1. ordered Sn<sub>0.1</sub>Ge<sub>0.1</sub>Si<sub>0.8</sub> [P1], Si<sub>i</sub> (q = 0) center, 30 atoms/cell: r²SCAN largest displacement of a host atom 0.330 angstrom
2. ScNi2Sb [Fm-3m]: DFT-LDA volume 14 Å^3/atom
3. Zr<sub>4</sub>PtCu, (100) surface slab, approximately 10 Å thick, with Nb on the outermost Zr sites: HSE theoretical band gap 0.0 eV
4. Rb2K2BeAs2 [R-3m], (11-20) surface, 14.2 Å film: HSE theoretical lowest direct band-gap energy E<sub>dir</sub> 0.864 eV
5. Ti<sub>2</sub>VSe<sub>6</sub> [C2/m], freestanding sheet, 2L: HISS magnetic moment per atom 0.2 μB/atom
6. ScIr<sub>2</sub>In [P4/mmm], v<sub>In</sub> (q = 0) center, 32 atoms/cell: r²SCAN average DOS within approximately ±0.4 eV of the Fermi level 0.376 states/eV per atom
7. VBiO<sub>3</sub>(100) [Pnma], 8.4 Å thick layer: GGA-PBEsol electron work function 3.6 eV
8. NbRu<sub>2</sub>Cu [P4/mmm], Cu<sub>Nb</sub> (q = 0) center, pure-element reservoirs, 32-atom supercell: PET-OMat-S (machine-learned potential) energy of formation 2.2 eV
9. Sr<sub>2</sub>IrNi [R3m], Rh<sub>Ir</sub> center, site fraction 1/7: HSEsol average DOS within approximately ±0.4 eV of the Fermi level 0.554 states/eV per atom
10. HfTiNi2Ge4 [P4mm], neutral Ni-on-Hf antisite, 32-atom cell, from the pure elements: GGA-PBEsol energy of formation 2.5 eV
11. Mg2Cd3STe4 [Imm2]: HSE theoretical band gap 1.8 eV
12. Au<sub>3</sub>Ga<sub>2</sub>Al [Pmmn]: GGA-PBEsol lowest zone-center optical phonon frequency (negative if imaginary) 41.55 cm^-1
13. ordered AlP<sub>0.2</sub>As<sub>0.8</sub> [Imm2]: HSE06@PBE theoretical band gap 2.1 eV
14. A15 Ta<sub>3</sub>Au, Na<sub>Au</sub> center, site fraction 1/8: PET-MAD-S 1.6 (machine-learned potential) substitution energy E<sub>sub</sub> 3.7 eV
15. Ta<sub>3</sub>Ni<sub>2</sub> [I4/mmm]: SevenNet-0 (machine-learned potential) incompressibility 217 GPa
16. CaNi<sub>3</sub>Al<sub>2</sub> [P6/mmm], Ba<sub>Ca</sub> center, site fraction 1/6: optB88-vdW average DOS within approximately ±0.4 eV of the Fermi level 0.449 states/eV per atom
17. Ga4Al2In2Te3SeS4 [Cm]: GW (G0W0@PBEsol) theoretical band gap 1.3 eV
18. Co<sub>12</sub>Al<sub>11</sub>CdSi<sub>6</sub> [P31m]: OFR2 average DOS within approximately ±0.4 eV of the Fermi level 0.608 states/eV per atom
19. Nb<sub>8</sub>CN<sub>4</sub> [P4/mmm], P<sub>N</sub> center, dopant: P, 12.5%: GGA-PBEsol average DOS within approximately ±0.4 eV of the Fermi level 0.563 states/eV per atom
20. dicobalt carbide (Co<sub>2</sub>C) [Pnnm]: BEEF-vdW average DOS within approximately ±0.2 eV of the Fermi level 0.935 states/eV per atom
21. TiTa<sub>2</sub>W<sub>2</sub>Mo<sub>4</sub> [C2/m]: r²SCAN formation energy -0.1 eV atom⁻¹
22. Y<sub>2</sub>AgNi<sub>3</sub>Ge<sub>4</sub> [C222], Al<sub>Ge</sub> center (site 2 of 3), site fraction 1/12: r²SCAN (remark: doubtful: it includes the strain energy of another functional's geometry) substitution energy E<sub>sub</sub> -0.3 eV
23. Pd<sub>6</sub>Au<sub>5</sub>In [Immm], v<sub>Pd</sub> (q = 0) center (next to 7 Au, 1 In and 4 Pd), 36 atoms/cell: r²SCAN mean radial shift ⟨Δr⟩ of the defect's first neighbours (negative if inward) -0.048 angstrom, largest displacement of a host atom 0.111 angstrom
24. C15 ZrCo<sub>2</sub> [Fd-3m], La<sub>Zr</sub> center, site fraction 1/8: HISS average DOS within approximately ±0.4 eV of the Fermi level 0.656 states/eV per atom